DFT results

* orthorhombic Cu2NiSn (Pmmn): DFT-r2SCAN reflectance (450 nm) 53 %, reflectance (550 nm) 43 %, reflectance (633 nm) 51 %, reflectance (650 nm) 53 %
* monoclinic Mg2Au8Sb (C2/m): DFT-r2SCAN reflectance (450 nm) 67 %, reflectance (550 nm) 73 %, reflectance (633 nm) 74 %, reflectance (650 nm) 75 %
* Y2Ga5Al (I4/mmm): DFT-r2SCAN reflectance (450 nm) 71 %, reflectance (550 nm) 71 %, reflectance (633 nm) 69 %, reflectance (650 nm) 69 %
* hexagonal Zr2CrB6 (P6/mmm): DFT-r2SCAN reflectance (450 nm) 46 %, reflectance (550 nm) 47 %, reflectance (633 nm) 46 %, reflectance (650 nm) 46 %
* tetragonal CaRh2GaGe (P4/nmm): DFT-r2SCAN reflectance (450 nm) 52 %, reflectance (550 nm) 57 %, reflectance (633 nm) 61 %, reflectance (650 nm) 62 %
* hexagonal SrAuIn (P-62m): DFT-r2SCAN reflectance (450 nm) 53 %, reflectance (550 nm) 58 %, reflectance (633 nm) 66 %, reflectance (650 nm) 66 %
* orthorhombic Ag3Zn2 (Immm): DFT-r2SCAN reflectance (450 nm) 65 %, reflectance (550 nm) 76 %, reflectance (633 nm) 84 %, reflectance (650 nm) 86 %
* tetragonal ScPt9Al2 (P4/mmm): DFT-r2SCAN reflectance (450 nm) 66 %, reflectance (550 nm) 62 %, reflectance (633 nm) 56 %, reflectance (650 nm) 54 %
* monoclinic NiCo3Se8 (C2/m): r²SCAN+rVV10 reflectance (450 nm) 51 %, reflectance (550 nm) 50 %, reflectance (633 nm) 50 %, reflectance (650 nm) 51 %
* orthorhombic Ca2Au3Al2 (Cmcm): DFT-r2SCAN reflectance (450 nm) 47 %, reflectance (550 nm) 50 %, reflectance (633 nm) 59 %, reflectance (650 nm) 61 %
* orthorhombic Sr3Zn3In2 (Cmcm): DFT-r2SCAN reflectance (450 nm) 50 %, reflectance (550 nm) 59 %, reflectance (633 nm) 59 %, reflectance (650 nm) 59 %
* orthorhombic Sr3Pt4Zn4 (Immm): DFT-r2SCAN reflectance (450 nm) 47 %, reflectance (550 nm) 51 %, reflectance (633 nm) 54 %, reflectance (650 nm) 53 %
* orthorhombic Sc2HfPd3 (Cmmm): DFT-r2SCAN reflectance (450 nm) 23 %, reflectance (550 nm) 41 %, reflectance (633 nm) 57 %, reflectance (650 nm) 59 %
* tetragonal La5Cu4P4O4Cl2 (I4/mmm): DFT-r2SCAN reflectance (450 nm) 37 %, reflectance (550 nm) 36 %, reflectance (633 nm) 28 %, reflectance (650 nm) 28 %
* tetragonal FeNi2Pt (I-4m2): DFT-r2SCAN reflectance (450 nm) 66 %, reflectance (550 nm) 66 %, reflectance (633 nm) 66 %, reflectance (650 nm) 64 %
* orthorhombic Ho2Ni2Al (Immm): DFT-r2SCAN reflectance (450 nm) 52 %, reflectance (550 nm) 55 %, reflectance (633 nm) 56 %, reflectance (650 nm) 56 %